DFT results

Task: estimate the LDA on r2SCAN+rVV10 geometries result for a shorted capacitor of wurtzite Al0.67Sc0.33N (0001) between Pt(111) electrodes (8 cation planes thick, ordered alloy with zigzag chains of the rarer cation, fcc Pt strained to fit the film, single domain, with In in place of all the outermost cations at its top interface) (remark: not checked against measurements; an interface reacted).
Answer: energy difference between polarization states (up minus down) -1.57 J/m2

Task: estimate the PBEsol with a finer k-mesh on r2SCAN+rVV10 geometries result for a short-circuited Cr(001)/PbZr<sub>0.5</sub>Ti<sub>0.5</sub>O<sub>3</sub>(001)/Cr(001) capacitor with a tetragonal P4mm film (16 cation planes thick, ending in (Zr,Ti)O2 below and PbO above, ordered alloy, bcc Cr strained to fit the film, abrupt single-domain model) (remark: not checked against measurements; an energy is sensitive to spin).
Answer: energy difference between polarization states (up minus down) 0.32 J/m2

Q: What does PBEsol with a finer k-mesh on r2SCAN+rVV10 geometries give for a shorted metal-ferroelectric-metal structure of Pca2_1 Hf<sub>0.5</sub>Zr<sub>0.5</sub>O<sub>2</sub>(111) with Ru(0001) as top and bottom electrodes (6 cation planes thick, ordered alloy, hcp Ru strained to fit the film, abrupt single-domain model, polarization counted from cubic fluorite, with V in place of all the outermost cations and 1/2 O added for each outermost cation at its top interface) (remark: not checked against measurements)?
A: The energy difference between polarization states (up minus down) is -0.46 J/m2.

Task: estimate the RPBE on r2SCAN+rVV10 geometries result for a shorted capacitor of polar (Pca21) Hf0.5Zr0.5O2 (001) between W(110) electrodes (8 cation planes thick, ordered alloy, bcc W strained to fit the film, abrupt single-domain model, polarization counted from cubic fluorite, with Mo in place of all the outermost cations and 1 O added for each outermost cation at its top interface) (remark: not checked against measurements; an energy is sensitive to spin).
Answer: energy difference between polarization states (up minus down) -0.82 J/m2

Q: What does RPBE on r2SCAN+rVV10 geometries give for a short-circuited RuO<sub>2</sub>(100)/Hf<sub>0.5</sub>Zr<sub>0.5</sub>O<sub>2</sub>(001)/RuO<sub>2</sub>(100) capacitor with a polar Pca2_1 film and O-terminated electrodes (8 cation planes thick, ordered alloy, rutile RuO2 strained to fit the film, abrupt single-domain model, polarization counted from cubic fluorite, with 1/2 O added for each outermost cation at its top interface) (remark: not checked against measurements)?
A: The energy difference between polarization states (up minus down) is -0.57 J/m2.

Q: What does LDA on r2SCAN+rVV10 geometries give for a short-circuited TiN(111)/ZrO<sub>2</sub>(001)/TiN(111) capacitor with a polar Pca2_1 film and Ti-terminated electrodes (8 cation planes thick, rock-salt TiN strained to fit the film, abrupt single-domain model, polarization counted from cubic fluorite, with 1/2 O added and 1/2 H added for each outermost cation at its top interface) (remark: not checked against measurements)?
A: The energy difference between polarization states (up minus down) is -0.27 J/m2.